DFT results

bixbyite In2O3 (Ia-3), Ag_In, charge -1, spin 1/2, on the In site with 6 O at a mean 2.19 Å, about C2 symmetry, nucleus: O with 1 Ag at 2.12 Å and 3 In at 2.15 to 2.20 Å, 2.12 Å from the atom with the most spin, mean of 2 alike by r²SCAN on HSE06 geometries (remark: the sign means little, as η is near 1) => ¹⁷O quadrupole coupling constant -1.91 MHz
monoclinic ZrO2 (P21/c), F_O-Sc_Zr complex, charge +1, spin 1/2, on the O site with 3 Zr at a mean 2.09 Å, about C1 symmetry, nucleus: O with 1 Sc at 2.16 Å and 2 Zr at 2.19 to 2.26 Å, with the most spin by r²SCAN on HSE06 geometries => ¹⁷O quadrupole coupling constant -12.6 MHz, integrated spin magnetization in the atom's Voronoi volume 0.718 electrons
m-HfO2, Zr_Hf-N_i complex, charge 0, spin 1/2, about C1 symmetry, nucleus: O with 3 Hf at 2.04 to 2.15 Å, 2.51 Å from the atom with the most spin by r²SCAN on HSE06 geometries (remark: this charge is never the stable one) => ¹⁷O quadrupole coupling constant 0.67 MHz, integrated spin magnetization in the atom's Voronoi volume 0.055 electrons
hafnium zirconium oxide HfZrO4 (Pc), Si_Hf-H_i complex, polar orthorhombic phase, Hf and Zr in alternate (001) planes, charge 0, spin 1/2, about C1 symmetry, nucleus: O with 1 Si at 1.64 Å, 1 Hf at 2.21 Å and 1 Zr at 2.22 Å, 1.64 Å from the atom with the most spin by DD-PBE0 on HSE06 geometries (remark: this charge is never the stable one; the sign means little, as η is near 1) => ¹⁷O quadrupole coupling constant -2.91 MHz
rutile TiO2 (P42/mnm), Al_Ti-Ga_Ti complex, charge -1, spin 1/2, about C1 symmetry, nucleus: O with 2 Ti at 1.89 to 1.99 Å and 1 Al at 1.94 Å, 2.69 Å from the atom with the most spin, mean of 2 alike by HSE06 (remark: this charge is never the stable one; the sign means little, as η is near 1) => ¹⁷O quadrupole coupling constant -1.92 MHz, EFG asymmetry parameter η 0.98
alpha-Al2O3 (R-3c), Pt_Al, charge 0, spin 1/2, about C1 symmetry, nucleus: O with 4 Al at 1.82 to 2.01 Å, 4.26 Å from the atom with the most spin by DD-PBE0 on HSE06 geometries (remark: the sign means little, as η is near 1) => ¹⁷O quadrupole coupling constant 2.17 MHz
cubic Y2O3 (Ia-3), Ge on Y's site next to N on O's site, charge +1, spin 1/2, on the Y site with 6 O at a mean 2.28 Å, about C1 symmetry, nucleus: O with 4 Y at 2.22 to 2.36 Å, 3.16 Å from the atom with the most spin by r²SCAN on HSE06 geometries => ¹⁷O quadrupole coupling constant 0.98 MHz, integrated spin magnetization in the atom's Voronoi volume 0.021 electrons
quartz (SiO2) (P3221), Ge_Si-Sn_Si complex, charge -1, spin 1/2, about C1 symmetry, nucleus: O with 1 Si at 1.58 Å and 1 Sn at 1.98 Å, 1.98 Å from the atom with the most spin by r²SCAN on HSE06 geometries (remark: a lower, rearranged state exists) => ¹⁷O quadrupole coupling constant -4.83 MHz, integrated spin magnetization in the atom's Voronoi volume 0.021 electrons
ZrSiO4 (I41/amd), Al on Si's site next to Al on Si's site, charge -1, spin 1/2, about Cs symmetry, nucleus: O with 1 Si at 1.63 Å and 2 Zr at 2.13 to 2.32 Å, 2.79 Å from the atom with the most spin, mean of 2 alike by PBEsol on HSE06 geometries (remark: this charge is never the stable one; the sign means little, as η is near 1) => ¹⁷O quadrupole coupling constant 2.26 MHz
MgO (Fm-3m), Zn on Mg's site, charge +1, spin 1/2, about D2h symmetry, nucleus: O with 6 Mg at 2.09 to 2.12 Å, 3.01 Å from the atom with the most spin, mean of 4 alike by r²SCAN on HSE06 geometries => ¹⁷O quadrupole coupling constant -0.43 MHz, integrated spin magnetization in the atom's Voronoi volume 0.015 electrons
argutite (GeO2), Cd_Ge, charge -1, spin 1/2, about D2h symmetry, nucleus: O with 2 Ge at 1.83 to 1.85 Å and 1 Cd at 2.07 Å, 2.07 Å from the atom with the most spin, mean of 4 alike by r²SCAN on HSE06 geometries => ¹⁷O quadrupole coupling constant 8.12 MHz, integrated spin magnetization in the atom's Voronoi volume 0.167 electrons